MACE-MPA-0 (machine-learned potential) run on CaCl₃Tl (Pm3̄m), using the CsCaCl₃ cell parameters finished: lowest zone-center optical phonon frequency (negative if imaginary) = -41.44 cm⁻¹